Computed values

## bixbyite scandium sesquioxide, Ar_i center
r2SCAN results
remark: this charge state isn't settled
Bader charge of the Ar atom (defect charge -2): -0.05 e